Calculated properties

Formula  Symmetry  Case  Functional  Remark  Result
SiGe (space group F-43m) doped with 3.7×10²⁰ cm⁻³ Al occupying 1.56% of the Si sublattice  -  ordered alloy, neutral dopants in a periodic supercell, undoped r2SCAN lattice parameters  DFT-r2SCAN  the same calculation in HSE06 missed its lab check  spin-orbit correction to the optical mass of the rigid-band host at equal hole concentration 14 %
one Ir adatom on unsupported monolayer 1H-MoS2 with both S sites of one vertical column occupied by O  -  -  HSE06+rVV10 on r²SCAN+rVV10 geometries  not checked against measurements  through-sheet diffusion barrier from where the atom lands 2.55 eV
oxygen vacancy (V_O) close to the interface between amorphous Al2O3 and amorphous InGaZnO4  -  0.7 Å into the amorphous InGaZnO4 from interface 2, total charge +2, reaction: H in the O vacancy + H on a nearby anion → the vacancy + H2  r²SCAN + transition-state theory with a kT/h prefactor  one path at one site in one model; may include a change elsewhere in the stack; not checked against measurements  base-10 logarithm of the zero-point-corrected forward rate in s⁻¹ at 125 °C 1.4; base-10 logarithm of the zero-point-corrected forward rate in s⁻¹ at 400 °C 6.3; log10 of the backward rate constant in s⁻¹, including ZPE correction, at 125 °C 10.7; log10 of the backward rate constant in s⁻¹, including ZPE correction, at 400 °C 11.8
monoclinic ZrO2  -  germanium-on-zirconium substitution (Ge_Zr), N↑ − N↓ equivalent to 0 μB at q = 0 and 1 μB at q = -1  DFT-HSE06  one charge is never the lowest (negative U); the host also self-traps holes; from an extrapolated curve; such barriers missed their lab check, and real ones can be far lower  ΔEb for h⁺ capture (Marcus), initial charge state -1 0.68 eV
RuAl  Pm-3m  Mo migration by the vacancy mechanism, on Al's site, paired with a vacancy of Al  DFT-r2SCAN  not checked against measurements; activation energies built on it missed their lab check  activation energy for migration in three dimensions 4.24 eV; peak energy of the highest impurity–vacancy exchange step, measured from the most strongly bound impurity–vacancy pair 4.24 eV
decomposition of adsorbed SiH3N(C(CH3)(NCH3))(CH3) to adsorbed N,N'-dimethylacetamidinate and adsorbed SiH3 over the Ni/Si-terminated (111) surface of NiSi  -  Me-amd: N,N'-dimethylacetamidinate  harmonic transition-state theory on optB88-vdW//rev-vdW-DF2  the same calculation in rev-vdW-DF2 missed its lab check on barriers; it probably has a faster way to split  log10(kf/s⁻¹) at 200 °C 6.6; log10(kf/s⁻¹) at 300 °C 7.7; log10(kf/s⁻¹) at 400 °C 8.6; log10 kb (s⁻¹ per site, unit coverages) at 300 °C 1.0; log10 of the fraction of gas-phase collisions with the surface that lead to reaction at 300 °C 0.0
a 4-atom Ru cluster on Mo(110)  -  unreacted with the surface  r²SCAN+rVV10  this method missed its lab check  energy of the heaped or upright form less the flat-lying form 2.68 eV
gas-phase reaction SiCl2(NH2Me) → SiCl2 + MeNH2  -  -  a collision-limit estimate on r²SCAN-D4//PBE0-D3(BJ)  not checked against measurements  log10 of an upper bound on the high-pressure rate constant in s⁻¹ at 200 °C 5.6; log10 of an upper bound on the high-pressure rate constant in s⁻¹ at 300 °C 7.7; log10 of an upper bound on the high-pressure rate constant in s⁻¹ at 400 °C 9.2
gas-phase reaction Ti(MeCp)(NMe2)3 → Ti(MeCp)H(NMe2)2 + MeN=CH2  -  -  transition-state theory on r²SCAN-D4//PBE0-D3(BJ)  not checked against measurements  log10 of the high-pressure-limit rate constant in s⁻¹ at 200 °C -10.9; log10 of the high-pressure-limit rate constant in s⁻¹ at 300 °C -6.8; log10 of the high-pressure-limit rate constant in s⁻¹ at 400 °C -3.9
a free-standing (111) film of 2 cation layers cut from polar orthorhombic (Pca21) Hf0.5Zr0.5O2  -  polar axis c, Hf and Zr in alternate planes, 1×2 cell, with 1 × (O²⁻ added on the positive face and O²⁻ taken off on the negative face) per 91 Å² cell  HSE06 on r²SCAN+rVV10 geometries  not checked against measurements; it may have no barrier to the lower form; only metastable; the k-mesh can miss a band edge  ionization energy at the positive polar face 7.27 eV; ionisation energy I of the surface with negative bound charge 6.82 eV; EA (positive polar face) 3.39 eV; P− surface electron affinity 2.94 eV; calculated bandgap energy (counting any surface states) 3.88 eV
O-site N dopant in low-density a-InGaZnO4 (5.53 g/cc)  -  O site, original bond lengths Zn–O 1.82 Å, Ga–O 1.90 Å, In–O 2.21 and 2.49 Å  DFT-r2SCAN  a learned potential made the glass; not checked against measurements, and a related check on crystals missed; the RPA puts such levels lower in energy; one site in one model  transition level (+1/-1) below Ec 1.23 eV
one excess Ru atom in organosilicate low-k dielectric (SiCOH) with 1/4 of bridges as CH2  -  net charge 0, mean of per-cell minimum-energy sites  DFT-r2SCAN  this method missed its lab check; the glass is a bond-switching model  dNN of Ru 1.82 Å
OsO2⁻ + F dissociation channel of electron attachment to an isolated OsO2F molecule  -  -  r²SCAN-D4//ωB97X-D3(BJ)  not checked against measurements  thermochemical threshold at 0 K 2.48 eV
W (110), bare  -  (cyclopentadienyl)trimethoxohafnium adsorbed, 1.13 nm² of surface per supercell  rev-vdW-DF2//r²SCAN+rVV10  this method missed its lab check on desorption  non-dissociative adsorption energy (negative if bound) -3.30 eV
amorphous InZnO_x (In/Zn = 1/5)  -  hydroxyl's O at interstitial H (charge +1)  HSE06 on r²SCAN geometries  such values missed their lab check; a learned potential made the glass; most sites include a lasting rearrangement of the glass  mean magnitude of the ¹⁷O quadrupolar coupling constant C_Q over 8 sites 5.80 MHz; smallest absolute ¹⁷O quadrupole coupling constant C_Q among 8 sites 3.23 MHz; maximum absolute nuclear quadrupole coupling constant C_Q of oxygen-17 among 8 sites 6.94 MHz; ¹⁷O C_Q magnitude std. dev. (1σ, 8 sites) 1.25 MHz
calcium–cadmium neutral-atom pair in isolation  -  b = 0 trajectory on the lowest electronic state found, as a function of relative translational energy  scalar-relativistic MP2  not checked against measurements  distance of closest approach at 1000 eV 0.597 Å; distance of closest approach at 3000 eV 0.406 Å
the reaction AlHF2* → AlHF* + F* on Al/Co-terminated CoAl(110)  -  -  r²SCAN+rVV10//rev-vdW-DF2  this method puts whole depositions too far uphill; the slab's lower magnetic state isn't used  energy of reaction with all species adsorbed separately 0.56 eV
clean Si-Co-Si trilayer-terminated CoSi2(111)  -  N atom (bonded to 2 C and Hf, and to Si of the surface; one of 3 alike) of intact adsorbed HfCp(NMe2)3, surface concentration Γ = 0.91 nm⁻²  PBEsol ΔSCF on r²SCAN+rVV10 geometries  not checked against measurements  N 1s core-level shift relative to N bonded to 2 C and Hf in gas-phase HfCp(NMe2)3, with the work function of the adsorbate-free surface added 1.56 eV
titanium–indium neutral-atom pair in isolation  -  zero of energy at infinitely separated atoms, lowest electronic state obtained  scalar-relativistic MP2  not checked against measurements  interaction energy at a separation of 0.7 Å 587.1 eV; interaction energy at a separation of 0.8 Å 354.9 eV; interaction energy at a separation of 0.9 Å 225.8 eV; interaction energy at a separation of 1 Å 148.9 eV; interaction energy at a separation of 1.1 Å 99.76 eV; interaction energy at a separation of 1.2 Å 67.22 eV
InAs  P63mc, #186  glide on (0001) with slip vector 1/3[1-100], glide-type plane, not shuffle  LDA on r²SCAN geometries  not checked against measurements  γus (normal relaxation only) 1080 mJ/m²; generalised stacking fault energy at complete slip, with relaxation restricted to the normal direction -16.4 mJ/m²
gas-phase reaction SiH3OH → SiH2O + H2  -  -  rev-vdW-DF2//PBE0-D3(BJ)  not checked against measurements  298 K enthalpy of reaction 160.4 kJ/mol
C* on Rh(211) with 7.5 pre-adsorbed O* per nm²  -  slab area 1.07 × 10⁻¹⁴ cm² per cell  RPBE//rev-vdW-DF2  the same calculation in rev-vdW-DF2 missed its lab check on clean surfaces; the layer rearranges into a higher form than its reference, and a lower one may exist  E_form using CH4 gas and H2 gas as references 1.60 eV; ΔE_ads relative to the clean surface (positive = weaker adsorption) 0.26 eV
bare (111)-oriented iridium surface  -  C atom (bonded to 3 H and C; C-C 1.53 Å) of intact adsorbed AlEt3, surface concentration Γ = 0.98 nm⁻²  r²SCAN ΔSCF on r²SCAN+rVV10 geometries  its lab check passed, but had no case like this; partly dissociated, with a bond stretched by over 18%  C 1s core-level binding energy relative to EF (calibrated against one experimental peak) 284.05 eV
Si-monolayer-covered Ge(001)-(2×1), H-terminated except at the reaction site  -  reaction Cl* + H* → HCl(g) (recombinative desorption; both atoms leave one Si atom) with both atoms from the first of two neighbouring top atoms that aren't dimerised (SiH-Cl and SiH-H), slab model with a 2.56 nm² lateral cell  transition-state theory on rev-vdW-DF2//r²SCAN+rVV10  r2SCAN+rVV10 missed its lab check on barriers  log k (base 10, s⁻¹), 300 °C -7.1; log k (base 10, s⁻¹), 400 °C -4.0; log k (base 10, s⁻¹), 500 °C -1.7